one-shot HSE06 on r²SCAN+rVV10 orbitals and geometries run on slab model of the antipolar orthorhombic Pbca ZrO2 (001) surface (free-standing, 8 cation layers), bare slab, Miller indices for a 10.1 × 5.3 × 5.1 Å cell (remark: not checked against measurements) finished: specific surface energy (mean of both faces) = 1.67 J/m^2, ΔE vs. bulk monoclinic (P21/c) = 400.1 meV per cation, polymorph energy of the bulk from which the slab was cut, measured from the monoclinic (P21/c) bulk = 54.5 meV per cation
HSE06 on r²SCAN+rVV10 geometries run on vacuum-separated HfO2 (100) slab containing 8 cation planes and constructed from the non-centrosymmetric orthorhombic structure (space group Pca2_1), polar axis ∥ c, surface O-to-F exchange (2 F per O) at a coverage of 2 exchanged O per 25 Å² on each face (remark: not checked against measurements) finished: specific surface energy (mean of both faces, relative to the crystal and free HF and H2O at 0 K) = -1.08 J/m^2, excess energy over the bulk monoclinic (P21/c) polymorph and free HF and H2O molecules at 0 K = -140.6 meV per cation, polymorph energy of the bulk from which the slab was cut, measured from the monoclinic (P21/c) bulk = 72.4 meV per cation, ΔE_rxn per O exchanged for 2 F (clean-slab reference, HF consumed, H2O formed, negative if favored) = -2.061 eV, magnitude of the vacuum potential step across the slab = 0.00 eV, ionisation potential shift relative to the clean slab (measured from the bulk valence band maximum, averaged over the two faces) = 1.55 eV
one-shot HSE06 on r²SCAN+rVV10 orbitals and geometries run on a free-standing (111) film of 3 cation layers cut from non-polar orthorhombic (Pbcn) Hf0.5Zr0.5O2, indexed on a 4.9 × 5.7 × 5.2 Å cell, Hf and Zr in alternate planes, bare (remark: not checked against measurements; it may have no barrier to the lower form; only metastable) finished: specific surface energy (mean of both faces) = 1.28 J/m^2, ΔE vs. bulk monoclinic (P21/c) = 725.1 meV per cation